First-principles data

| formula | system | method | remark | result |
|---|---|---|---|---|
| formation of SiBr3 and SiBrCl3 from SiBr4 and SiCl3 via gas-phase abstraction | - | transition-state theory with Eckart tunneling on ωB97M-V//ωB97X-D3(BJ) | - | log10 k_HPL at 100 °C (k in cm³/molecule/s) -19.3; log10 k_HPL at 200 °C (k in cm³/molecule/s) -18.2; log10 k_HPL at 300 °C (k in cm³/molecule/s) -17.6; log10 k_HPL at 400 °C (k in cm³/molecule/s) -17.1 |
| cerium-doped Hf0.5Zr0.5O2 in the polar Pca2_1 phase, Ce on 25% of cation sites | no applied stress, random alloy modelled by one Hf12Zr12Ce8O64 SQS, single-domain, axis convention: 1 the longest axis, 3 parallel to P on the fluorite-referenced branch | r²SCAN+rVV10 | functionals disagree widely | clamped-ion piezoelectric constant e33 0.58 C/m²; e33 (internal-strain contribution) -1.89 C/m² |
| amorphous In-Zn-O with In:Zn = 1:3 | O atom (neighbours Zn at 1.94 Å (which has 4 O), Zn at 1.97 Å (4 O), Zn at 2.00 Å (4 O), In at 2.21 Å (4 O); 2.72 Å from the defect) at an O vacancy (charge +1; the missing O was bonded to 2 In and 2 Zn; nearest metals In at 1.8 Å, Zn at 2.3 Å, In at 2.6 Å, Zn at 3.2 Å and Zn at 3.3 Å) | DFT (r2SCAN) | not checked against measurements; a learned potential made the glass; it may ionize in a larger cell; this form is never the stable one in HSE06 | ¹⁷O isotropic hfcc -58.8 MHz; principal value of A(¹⁷O) with the smallest magnitude -47.8 MHz; ¹⁷O hyperfine tensor eigenvalue of second-largest magnitude -48.1 MHz; largest-magnitude principal component of the oxygen-17 hyperfine interaction -80.5 MHz |
| clean W(110) | reaction MeSH → CH3S* + H* (by C-H scission; MeSH = methanethiol), 1.13 nm² periodic slab model | r²SCAN+rVV10 | - | d_TS(C–H) of the bond cleaved in the reaction 1.41 angstrom; lower bound on the magnitude of the imaginary vibrational frequency at the transition state 1088 cm^-1 |